First-principles data

PET-OMAD-S (machine-learned potential) run on tetragonal Mg₃Y₂Sc (space group P4/mmm, tetragonal) finished: G_H = 22.08 GPa, Young's modulus (Voigt–Reuss–Hill average) = 56.47 GPa, elastic stiffness coefficient c11 = 53.21 GPa, elastic stiffness coefficient c12 = 36.85 GPa, elastic stiffness coefficient c13 = 37.49 GPa, elastic stiffness coefficient c33 = 53.00 GPa
PET-MAD-S 1.6 (machine-learned potential) run on FrTl2NbSe4 (space group I-42m) finished: G_H = 6.37 GPa, Young's modulus (Voigt–Reuss–Hill average) = 17.14 GPa, elastic stiffness coefficient c11 = 47.02 GPa, elastic stiffness coefficient c12 = 9.55 GPa, elastic stiffness coefficient c13 = 6.89 GPa, elastic stiffness coefficient c33 = 30.20 GPa
MACE-MPA-0 (machine-learned potential) run on V8Pd (space group I4/mmm) finished: G_H = 50.55 GPa, Young's modulus (Voigt–Reuss–Hill average) = 139.2 GPa, elastic stiffness coefficient c11 = 278.9 GPa, elastic stiffness coefficient c12 = 146.2 GPa, elastic stiffness coefficient c13 = 143.9 GPa, elastic stiffness coefficient c33 = 261.7 GPa
CHGNet 0.3.0 (machine-learned potential) run on rhombohedral VInO₃ (space group R3̄, rhombohedral) finished: G_H = 33.84 GPa, Young's modulus (Voigt–Reuss–Hill average) = 93.51 GPa, elastic stiffness coefficient c11 = 198.4 GPa, elastic stiffness coefficient c12 = 126.8 GPa, elastic stiffness coefficient c13 = 99.91 GPa, elastic stiffness coefficient c33 = 156.6 GPa
PET-MAD-S 1.6 (machine-learned potential) run on trigonal MgAu₂ZnAl (space group P3m1, trigonal) finished: G_H = 34.23 GPa, Young's modulus (Voigt–Reuss–Hill average) = 91.59 GPa, elastic stiffness coefficient c11 = 142.0 GPa, elastic stiffness coefficient c12 = 55.86 GPa, elastic stiffness coefficient c13 = 62.20 GPa, elastic stiffness coefficient c33 = 220.7 GPa
PET-MAD-S 1.6+D3(BJ) (machine-learned potential) run on monoclinic Al₄Te₃S (space group Cm, monoclinic) finished: G_H = 16.11 GPa, Young's modulus (Voigt–Reuss–Hill average) = 39.93 GPa, highest Γ-point phonon frequency of the simulation cell = 437.6 1/cm, energy of mixing ΔE_mix (reference states: AlTe and AlS, both in space group P3̄m1) = 45.15 meV atom⁻¹, Poisson's ratio ν_H in the Hill approximation = 0.239
PET-MAD-S 1.6 (machine-learned potential) run on Pd5PtAg2 (space group Immm) finished: G_H = 50.88 GPa, Young's modulus (Voigt–Reuss–Hill average) = 138.0 GPa, highest Γ-point phonon frequency of the simulation cell = 219.6 1/cm, energy of mixing ΔE_mix (reference states: Pd₃Ag and Pt₃Ag, both in space group Cmmm) = -24.07 meV atom⁻¹, Poisson's ratio ν_H in the Hill approximation = 0.356, longitudinal sound speed in the polycrystalline material = 4.242 km/s
PET-OMat-S (machine-learned potential) run on orthorhombic YNi₄Sn (space group Cmmm, orthorhombic) finished: G_H = 61.46 GPa, Young's modulus (Voigt–Reuss–Hill average) = 159.6 GPa, Poisson's ratio ν_H in the Hill approximation = 0.299, longitudinal sound speed in the polycrystalline material = 5.162 km/s, transverse wave speed c_T in a polycrystalline solid = 2.765 km/s, Debye characteristic temperature from elastic data = 370.9 K
MACE-MPA-0 (machine-learned potential) run on MgLaPt (space group P4/nmm) finished: G_H = 19.94 GPa, Young's modulus (Voigt–Reuss–Hill average) = 53.80 GPa, elastic stiffness coefficient c11 = 82.08 GPa, elastic stiffness coefficient c12 = 61.18 GPa, elastic stiffness coefficient c13 = 49.87 GPa, elastic stiffness coefficient c33 = 62.97 GPa
vdW-DF2 run on BaRaCaSeO6 (space group F-43m) finished: G_H = 61.57 GPa, Young's modulus (Voigt–Reuss–Hill average) = 153.0 GPa, elastic stiffness coefficient c11 = 176.8 GPa, elastic stiffness coefficient c12 = 60.15 GPa, elastic stiffness coefficient c44 = 63.83 GPa
DFT (PBEsol) run on LaIn2BiS4 (space group P2/m) finished: G_H = 20.39 GPa, Young's modulus (Voigt–Reuss–Hill average) = 52.99 GPa, highest Γ-point phonon frequency of the simulation cell = 255.0 1/cm, Poisson's ratio ν_H in the Hill approximation = 0.299, longitudinal sound speed in the polycrystalline material = 3.591 km/s, transverse wave speed c_T in a polycrystalline solid = 1.922 km/s
DFT (PBEsol) run on KBC (space group P-6m2) finished: G_H = 100.1 GPa, Young's modulus (Voigt–Reuss–Hill average) = 237.2 GPa, elastic stiffness coefficient c11 = 390.3 GPa, elastic stiffness coefficient c12 = 67.80 GPa, elastic stiffness coefficient c13 = -0.21 GPa, elastic stiffness coefficient c33 = 257.3 GPa